Computed values

## reaction Mo(CH2CHCH2)Cp(CO)2* + O* → MoCp(CO)2* + CH2CH(CH2)O* on Mo(110)
RPBE//rev-vdW-DF2 results
remark: this method puts whole depositions too far uphill
reaction energy (each species adsorbed separately): 0.46 eV

## ZnInGaO4 [R3m], B on Zn's site, ordered model, charge +1, no free-carrier scattering, 1e20 defects/cm³, averaged over directions
r²SCAN + T-matrix and Boltzmann transport results
remark: this method missed its lab check on dopants that give free carriers; the defect's scattering is probably a little low; the real, disordered material conducts heat much less well
lattice thermal conductivity at 200 K: 31.6 W/(m K)
lattice thermal conductivity at 400 K: 14.5 W/(m K)
lattice thermal conductivity at 600 K: 9.61 W/(m K)

## CHF3 adsorbate on the (110) face of chlorinated rutile TiO2, 2.6 terminal Cl/nm² and 2.6 bridging Cl/nm², coverage 0.87 per nm², intact
RPBE-D3//r²SCAN+rVV10 results
remark: not checked against measurements; depends on the slab's thickness
adsorption energy (negative if bound): -0.29 eV

## oxygen vacancy near the a-HfO2/a-In2O3 interface, 0.0 Å into the amorphous HfO2 from interface 1
DFT-HSE06 results
remark: one site in one model; shallow levels aren't counted; a lower structure may be missing
stable charge across the gap of amorphous In2O3: 2 e

## Ge(100)-(2×1), with one OH and one H on each dimer, and every OH on the same side of the row, band of the antisymmetric C-H stretch of CH3 bonded to N (the higher in wavenumber of 2 such; 3 modes per cell) at the reacting site after the step O-H* + Hf(NMe2)4 → O-Hf(NMe2)3* + HNMe2, 1.3 nm² cell
DFT-PBEsol results
remark: not checked against measurements; the product may have lower forms; rough, from few k-points
infrared intensity (per cell, summed over both in-plane directions): 45 km/mol

## 6.25 cat.% Y + 6.25 cat.% Gd co-doped tetragonal HfO2 (P42/nmc) with compensating O vacancies on 3.12% of O sites, stress-free, one quasi-random Hf28Y2Gd2O62 cell
DFT-r2SCAN results
remark: not checked against measurements; the tetragonal cell is distorted, and is tetragonal only on average
mean optical permittivity: 4.62

## fluorinated alpha-Al2O3(0001), 15.3 F/nm², ligand transfer F* + Al(CH3)3 → CH3* + AlF(CH3)2, which hands CH3 to a top Al atom (originally bonded to 3 O and 3 F), 1.37 nm² cell
r²SCAN+rVV10 results
remark: not checked against measurements; a surface atom is also pulled from its site; the product has a lower form
reaction energy (from the separated reactants to the separated products): 2.19 eV
desorption energy of the gaseous product: 1.84 eV

## reaction Ru(PhEt)(chd)* → Ru(cyclo[C(CHCH3)CHCHCHCHCH])(chd)* + H* on Ru(0001) precovered with 1.3 PhEt per nm², 1.59 nm² cell, PhEt: ethylbenzene, chd: 1,3-cyclohexadiene
RPBE//rev-vdW-DF2 results
remark: any barrier to entering the layer is left out
energy of the transition state relative to the gas-phase reactant: 2.21 eV

## CuAu-ordered Ga0.5Al0.5As, Y_Al, an ordered alloy
DFT-HSE06 results
distance from the Y atom to its nearest neighbour, As (charge 0): 2.72 Å
displacement of the Y atom from the lattice site (charge 0): 0.03 Å

## amorphous In-Ga-Zn oxide (In:Ga:Zn = 4:2:3), O atom (bonded to 2 In and 1 Zn; 3.13 Å from the defect) at an O vacancy (charge 0; the missing O was bonded to 1 In, 1 Ga and 1 Zn; nearest metals Ga at 1.5 Å, In at 1.7 Å, Zn at 2.3 Å, In at 3.2 Å and Zn at 3.4 Å)
HSE06 on r²SCAN geometries results
remark: such values missed their lab check; a learned potential made the glass
quadrupole coupling C_Q of ¹⁷O: 5.03 MHz

## single Mo atom adsorbed on a suspended h-BN monolayer
DFT-HSE06 results
remark: such sites, shapes and spins missed their lab check
net spin moment (charge -1): 5 μB
distance from the Mo atom to its nearest neighbour, B (charge -1): 4.18 Å
Bader charge of the Mo atom (charge -1): -0.71 e

## α-cristobalite SiO2(101) with 4.9 F per nm², etch step (*O)3SiF + HF(g) + HF(g) → (*O)2SiF2 + *OH + HF(g) (HF breaking the Si-O back bond, with a second HF as the proton's relay), 1.63 nm² cell
HSE06-D3(BJ)//r²SCAN+rVV10 results
lowest unoccupied level of the slab (after the step, with any gaseous product gone, relative to vacuum): -1.91 eV